Within r2SCAN+rVV10, the reaction O-H* + Hf(OiPr)4 → O-Hf(OiPr)3* + iPrOH (Hf(OiPr)4 = tetraisopropoxohafnium) at a full inhibitor layer of bis(dimethylamino)dimethylsilane (bound by SiMe2(NMe2)2 + H* → SiC4H12N* + C2H7N; 2.1 per nm²) on amorphous SiO2 with 4.1 OH per 100 Å² of surface (1.45 nm² cell) (remark: not checked against measurements; an unconfirmed saddle; one patch of a glass that a learned potential made; the slab has a lower form) is found to have an apparent barrier (transition state vs. separated reactants) of -0.23 eV, an E_a from the adsorbed state of 0.90 eV and an increase in TS energy caused by the inhibitor, relative to the uninhibited surface, each at its best site of 1.09 eV.

An O atom (of a hydroxyl; neighbours Zn at 2.03 Å (which has 4 O), In at 2.19 Å (5 O), Zn at 2.42 Å (5 O); H at 0.977 Å; 0.98 Å from the defect) at interstitial H (charge +1; as a hydroxyl; nearest metals Ga at 2.3 Å, Zn at 2.5 Å, Zn at 2.5 Å, In at 2.6 Å and Zn at 2.7 Å) in glassy InGaZnO4 was studied in r2SCAN with half a core hole (remark: such values missed their lab check; a learned potential made the glass), where its shift in the O K-edge absorption threshold with respect to the same atom without the defect equals 2.50 eV and its shift in the center of gravity of the O K-edge absorption relative to the same atom without the defect equals 1.29 eV.

perovskite CaTiO3 with 1 Y for Ti and 1 Nb for Ti in 8 formula units (lowest arrangement found, stress-free, space group P1, pseudocubic axes a ≤ b ≤ c, single domain at 0 K and fixed strain) was studied in DFT-PBEsol (remark: the same calculation in r2SCAN+rVV10 missed its lab check; the cell is polar, so this may be a frozen ferroelectric's response; r2SCAN+rVV10 overestimates undoped CaTiO3's permittivity), where its lowest principal value of the static dielectric constant κ equals 87.6, its intermediate principal static relative permittivity equals 117 and its largest principal zero-frequency dielectric constant equals 198.

S solute at the Σ7(21-30)[0001] STGB in hcp Ru (most stable interstitial site, one solute atom per 0.61 nm²) was studied in DFT-r2SCAN (remark: this method missed its lab check), where its energy change on moving the solute from a substitutional site in bulk Ru to the segregation site equals -2.29 eV.

Within HSE06 (relaxed in HSE06), O-site vacancy in amorphous quaternary In–Ga–Zn–O, In:Ga:Zn = 1:1:2 (162-atom sample no. 2) (remark: a learned potential made the glass; not checked against measurements; the RPA puts such levels lower in energy) is found to have a depth of the thermodynamic transition level ε(+2/0) below the CBM, using the most stable site for each charge of -0.15 eV.

Within PBEsol + Landauer transport, the MnP-type NiSi(010) / 4 atomic planes of bcc Mo(110) / MnP-type NiSi(010) junction (listed from the bottom up, matched at 3:13:3 surface cells, strained by up to 3.3%, each crystal's close-packed rows turned from the last one's by 1° then 1°) (remark: the same calculation in r2SCAN missed its lab check on sharp joins of pure metals; an idealized interface; a lower structure may exist) is found to have a resistance–area product (RA) of 2.72 fΩ m², a 1 − T̄ (T̄ = mean electron transmission probability) of 61.6 % and a G/A (Landauer) of 0.2266 ×10¹⁵ S/m².

A C atom (bonded to 3 H and Al, and to Hf of the surface) of intact adsorbed AlMe2(OiPr) on hydroxylated monoclinic HfO2(-111), with 2.3 terminal OH and 2.3 bridging OH per nm² (coverage 0.76 per nm²) was studied in r2SCAN+rVV10, where its shortest C–H bond equals 1.09 angstrom, its C-H bond length (max) equals 1.10 angstrom, its bond length d(C-Al) equals 2.08 angstrom, its bond length between adsorbate C and surface Hf equals 2.55 angstrom and its vertical offset Δz from the highest non-H atom of the pre-adsorption surface equals 0.7 angstrom.

NH3* dissociation to NH2* + H* at the (111) surface of copper was studied in harmonic transition-state theory on optB88-vdW//rev-vdW-DF2 (remark: the same calculation in rev-vdW-DF2 missed its lab check on barriers), where its decadic logarithm of the forward rate coefficient in s⁻¹ at 200 °C equals -3.2, its decadic logarithm of the forward rate coefficient in s⁻¹ at 300 °C equals -0.4, its decadic logarithm of the forward rate coefficient in s⁻¹ at 400 °C equals 1.5, its log10 of the reverse rate constant in s⁻¹ at 300 °C, per site at unit coverages equals 4.7 and its log10 of the fraction of gas-phase collisions with the surface that lead to reaction at 300 °C equals -10.1.

The reaction [C4H9S]* + HfCl4 → Cl* + [C4H9S]HfCl3 at a full inhibitor layer of butanethiol (bound by BuSH → C4H9S* + ½ H2; 5.4 per nm²) on pristine Pt(111) (1.67 nm² cell, gas at 10 Pa) was studied in transition-state theory on r2SCAN+rVV10 (remark: not checked against measurements; from a constrained structure, not a true saddle; the products lie above the transition state; with estimated vibrations), where its Arrhenius E_a of the reaction from the adsorbed state at 250 °C equals 1.51 eV, its log₁₀ of the Arrhenius prefactor for the surface reaction starting from the adsorbed state, in s⁻¹, at 250 °C equals 12.4, its log10 of the first-order rate constant for reaction of the adsorbed species, in s⁻¹, at 250 °C equals -2.1 and its log10 of the fraction of impinging molecules that react at 250 °C equals -16.0.

Within ωB97X-D3(BJ), gaseous AsFBr (name: bromofluoroarsenic) is found to have a zero point energy (ZPE) of 0.075 eV.

Within DFT-r2SCAN, substitutional Cl at the O site in a-InGaZnO with In:Ga:Zn = 1:3:2 (at an O site originally bonded to Ga at 1.85 Å, In at 2.09 Å, In at 2.09 Å) (remark: a learned potential made the glass; not checked against measurements; one site in one model) is found to have a reaction energy ΔE for V_O (charge 0) + ½Cl2 → filled site (charge +1) with E_F at the conduction band minimum (negative if favourable) of -1.35 eV and a reaction energy ΔE for V_O (charge +2) + ½Cl2 → filled site (charge +1) with E_F at the conduction band minimum (negative if favourable) of -1.10 eV.

the surface reaction SiH2Cl2* → SiHCl2* + H* on the Si-terminated MnP-type RhSi(011) surface (axes b < a < c) was studied in optB88-vdW//rev-vdW-DF2 (remark: not checked against measurements), where its ΔE_r (each adsorbed species calculated separately) equals -1.14 eV.

gaseous Mo(SiH3)F5 (name: pentafluoro(silyl)molybdenum) was studied in ωB97X-D3(BJ), where its zero point energy (ZPE) equals 1.032 eV.

Within transition-state theory on ωB97M-V//PBE0-D3(BJ), the gas-phase reaction Co(acac)(cod) + H2 → CoH(cod) + Hacac (acac: acetylacetonato, cod: 1,5-cyclooctadiene) (remark: not checked against measurements; the saddle lies below the separated products; a ground state's spin is unsure; oxidative addition wasn't searched) is found to have a base-10 logarithm of the per-molecule reaction rate in s⁻¹ at 200 °C and p(co-reactant) = 100 Pa of -8.8, a base-10 logarithm of the per-molecule reaction rate in s⁻¹ at 300 °C and p(co-reactant) = 100 Pa of -6.6 and a base-10 logarithm of the per-molecule reaction rate in s⁻¹ at 400 °C and p(co-reactant) = 100 Pa of -5.1.

P42/nmc tetragonal Hf0.5Zr0.5O2, Cd on 3.12% of cation sites, compensating O vacancies on 1.56% of O sites (stress-free, one quasi-random Zr16Hf15CdO63 cell) was studied in HSE06 on r2SCAN+rVV10 geometries (remark: not checked against measurements), where its computed E_g (counting any defect levels) equals 5.20 eV.

Within HISS, an O vacancy near the interface of HfO2/SiO2 on Si(110) (1.5 Å into the amorphous HfO2 from interface 2, the first interface of SiO2 with HfO2, at a site bonded to 3 Hf) (remark: one site in one model; a lower structure may be missing; the same calculation in HSE06 missed its lab check) is found to have a (+2/+1) charge transition level above the Si VBM of 0.32 eV.